Computed values

crystal  symmetry  system  functional  remark  result
Al4Ba2Ga3Ge  P-4m2, tetragonal  neutral Ga monovacancy (4-fold site), 40-atom cell  hybrid DFT (HSE06)  -  density of states within about 0.4 eV of the Fermi energy 0.240 states/eV per atom
AgBr3Rb2  Pnma, orthorhombic  neutral Ag monovacancy, 48-atom cell, from the pure elements  DFT (r2SCAN)  -  defect formation energy 1.60 eV
CaFNSr  R3m, rhombohedral  (11-20) face, 9.0 Å film  r2SCAN-L  doubtful: it includes the strain energy of another functional's geometry  surface energy σ 1.09 J/m2
Cu3AgNb4O12  P1  -  DFT (r2SCAN)  -  D_calc 6.311 g/cm³; average nearest-neighbor distance 1.937 Å; lattice parameter a 5.217 Å; b-axis length 5.617 Å; c 7.765 Å; average distance between Cu and its 3 nearest neighbours 2.008 Å